DFT results

Within r2SCAN+rVV10, the (21$\bar{3}$0) 180° domain wall in wurtzite AlN (IDB*-type boundary kinked every 2½ cells, advancing by displacement of its kinks, biaxially strained by -4% in the plane normal to the polar axis) is found to have an average bond length of Al in the domain interior of 1.851 Å, an average aluminum bond length at the domain wall of 1.840 Å and a mean bond length l$_{av}$ of Al at the top of the barrier to domain-wall motion of 1.836 Å. Within r2SCAN+rVV10, rutile-phase TiO$_{2}$ containing 2 Al in place of Ti and 1 vacant O site per 16 formula units (lowest-energy configuration found, (100) film under +1% biaxial strain, space group P1) (remark: not checked against measurements; the rutile cell can't hold a distortion that may lower it) is found to have a mean bond distance around Al of 1.908 Å, a min. Al bond length of 1.875 Å, an effective coordination number (ECN) of aluminum of 6, a maximum aluminum offset with respect to its site in the ideal structure of 0.07 Å, a mean bond distance around Ti of 1.940 Å and a min. Ti bond length of 1.756 Å.